First-principles data

formula, symmetry, method, remark, energy of formation [eV/atom]
ScTiAg2, Pmma, GGA-PBEsol, -, -0.08
Y2NaAgS4, Pm, DFT-LDA, -, -1.68
trigonal Ge₃Sn, P3̄m1, PBEsol+SOC, -, 0.05
rhombohedral In₂STe, R3m, GGA-PBEsol, -, -0.34
tetragonal ClSbSr₄Te₂, I4/mmm, GGA-PBEsol, -, -1.67
trigonal HfS₄Se₆Ti₄, P3m1, HSE06+D3(BJ), -, -1.43
monoclinic Ga₄InP₄Sb, Cm, PET-OMAD-S (machine-learned potential), -, -0.28
tetragonal AlGaSe₄Sr, P4/nbm, PET-OMat-S (machine-learned potential), -, -1.16
CaZn3O4, Pm-3m, GGA-PBEsol, -, -1.72
tetragonal AsCuNa₂Te₄, I4̄2m, MACE-MPA-0 (machine-learned potential), -, -0.26
monoclinic Br₆CsFr₂K₃, C2/m, r2SCAN meta-GGA, -, -2.06
anti-CdI2-type Ti2O, P-3m1, LAK, -, -1.97
cubic copper tantalum sulfide (Cu₃TaS₄), P4̄3m, optB88-vdW, -, -0.67
LaScCu2, P4/mmm, HSE06 hybrid DFT, -, -0.18
tetragonal Mo₂Rh₃RuSi₂, I4mm, r2SCAN meta-GGA, -, -0.49
tetragonal CuRuSn, P4/nmm, MS-B86bl, -, 0.14
monoclinic MgMoSe₄, C2/c, r²SCAN+rVV10, -, -0.56
rhombohedral AuCa₂N, R3m, GGA-PBEsol, -, -0.80
rhombohedral BaIn₄O₉Sr₂, R32, r2SCAN meta-GGA, -, -2.25
monoclinic BClS, P2₁/m, vdW-DF3-opt1, -, -0.77
tetragonal Pb₄S₂SeTe, I4̄2m, MACE-MPA-0 (machine-learned potential), -, -0.35
orthorhombic Al₄Ga₂GeLa₄Sn, Imm2, r²SCAN+SOC, -, -0.72
tetragonal GeMo₂SiTi₂, P4mm, r2SCAN meta-GGA, -, -0.48
cubic C₄Cd₅Mg₃, P4̄3m, DFT-LDA, -, 0.74
hexagonal BCs₃S₃, P6₃/m, GGA-PBEsol, -, -1.08
trigonal Hg₂MgSSe₂, P3m1, HSE06 hybrid DFT, -, -0.68
tetragonal Ge₇Sn, P4̄m2, r²SCAN+SOC, -, 0.03
Li2Hg2TeSe, C2/m, HSE06 hybrid DFT, -, -0.68
rhombohedral GeSbSe₃, R3̄, optPBE-vdW, -, -0.26
rhombohedral AlCo₃Ti₂, R3̄m, HSE06 hybrid DFT, -, -0.05
TiNbSi2, Immm, OFR2, doubtful: it includes the strain energy of another functional's geometry, -0.44
chalcopyrite magnesium silicon nitride, I4̄2d, GGA-PBEsol, -, -1.28